When an isolated S atom adsorbed on the basal plane of single-layer 1T-SnS$_2$ is calculated with HSE06+D3(BJ)//r2SCAN+rVV10 (remark: not checked against measurements), the adsorption energy from the free atom (negative if bound) is -2.114 eV.
When Ta/Rh(111) (single adatom, 1.5% biaxial tensile strain) is calculated with DFT-PBEsol (remark: the same calculation in r2SCAN+rVV10 missed its lab check on metal adatoms), the adsorption energy from the free atom (negative if bound) is -8.854 eV.
When a lone S ad-atom on W(100) is calculated with DFT-PBEsol (remark: not checked against measurements), the adsorption energy from the free atom (negative if bound) is -7.054 eV.
We ran r2SCAN+rVV10 on a single B adatom on Al(111) (remark: not checked against measurements; the adatom is metastable, as it's lower once it enters or rearranges the surface) and found that its adsorption energy from the free atom (negative if bound) is -4.610 eV.
We ran RPBE on a lone N ad-atom on Nb(110) (remark: not checked against measurements) and found that its adsorption energy from the free atom (negative if bound) is -7.257 eV.
When a lone Fe ad-atom on Cu(110) is calculated with DFT-PBEsol (remark: the same calculation in r2SCAN+rVV10 missed its lab check on metal adatoms; the adatom is metastable, as it's lower once it enters or rearranges the surface), the adsorption energy from the free atom (negative if bound) is -4.042 eV.
When a single Co adatom on uncoated NiAl(110) is calculated with rev-vdW-DF2 (remark: the same calculation in r2SCAN+rVV10 missed its lab check on metal adatoms), the adsorption energy from the free atom (negative if bound) is -3.569 eV.
We ran r2SCAN+rVV10 on a lone Zn ad-atom on Mg(0001) (remark: this method missed its lab check on metal adatoms) and found that its adsorption energy from the free atom (negative if bound) is -0.616 eV.
We ran r2SCAN+rVV10 on a lone Ge ad-atom on Ti(0001) (remark: not checked against measurements) and found that its adsorption energy from the free atom (negative if bound) is -4.735 eV.
We ran r2SCAN+rVV10 on a single Cr adatom on a WS$_2$ monolayer (remark: this method missed its lab check on metal adatoms) and found that its adsorption energy from the free atom (negative if bound) is -1.039 eV.
When a lone Pb ad-atom on Au(111) is calculated with DFT-PBEsol (remark: the same calculation in r2SCAN+rVV10 missed its lab check on metal adatoms), the adsorption energy from the free atom (negative if bound) is -3.671 eV.
We ran HSE06+D3(BJ)//r2SCAN+rVV10 on one Nb atom adsorbed on a monolayer of h-BN (remark: the same calculation in r2SCAN+rVV10 missed its lab check on metal adatoms) and found that its adsorption energy from the free atom (negative if bound) is -0.907 eV.